Ca-substituted perovskite SrTiO3 (1 Ca on Sr sites per 8 formula units), at zero stress / DFT (PBEsol) (remark: not checked against measurements) / formation energy relative to 0.875 perovskite SrTiO3 + 0.125 perovskite CaTiO3: 28.8 meV per formula unit